Simulation summary

clean (0001) surface of titanium, surface Ti atom (bonded to 10 Ti, and to C, O and Co of the adsorbate; 0.3 Å below the adsorbate-free surface's top heavy atom) beside the adsorbed product of the step CoCp(CO)2 → Co(C5H5)(CO)* + CO*, adsorbed at an areal density of 0.84/nm² / r2SCAN+rVV10 (remark: the product may have lower forms) / minimum Ti–Ti bond length: 2.63 Å / largest bond length d(Ti–Ti): 3.63 Å / titanium–carbon bond distance to the adsorbate: 2.12 Å / titanium–oxygen bond distance to the adsorbate: 2.19 Å / titanium–cobalt bond distance to the adsorbate: 2.50 Å